When Ca2CdSnBr8 (#10) is calculated with r2SCAN+rVV10, the mean Bader atomic volume of calcium is 13.8 Å³, the mean Bader atomic volume of cadmium is 17.1 Å³, the mean Bader atomic volume of tin is 23.5 Å³ and the mean Bader atomic volume of bromine is 38.9 Å³.

We ran r²SCAN on MgAg5Ga (#123) and found that its mean Bader atomic volume of magnesium is 6.4 Å³, its mean Bader atomic volume of silver is 21.2 Å³ and its mean Bader atomic volume of gallium is 14.6 Å³.

When NiZnSi (#62) is calculated with r²SCAN, the mean Bader atomic volume of nickel is 12.8 Å³, the mean Bader atomic volume of zinc is 11.8 Å³ and the mean Bader atomic volume of silicon is 13.1 Å³.

We ran r2SCAN+rVV10 on FrRaNbS4 (#11) and found that its mean Bader atomic volume of francium is 43.3 Å³, its mean Bader atomic volume of radium is 30.9 Å³, its mean Bader atomic volume of niobium is 14.1 Å³ and its mean Bader atomic volume of sulfur is 35.6 Å³.